With DFT-r2SCAN, we obtain for cubic AgPdSn [F4̄3m, cubic] (cell parameters taken from AgAuSn) a B0 of 62 GPa. With DFT-r2SCAN, we obtain for tetragonal TaRu₄Al₃ [P4/mmm, tetragonal] a B0 of 238 GPa. Calculations on Zn2ScPN4 [I-4] (on the lattice of Zn2GaPN4) with MACE-MPA-0 (machine-learned potential) yield a B0 of 189 GPa. With rVV10, we obtain for triclinic C₇H₇BrN₂O [P1̄, triclinic] a B0 of 15 GPa.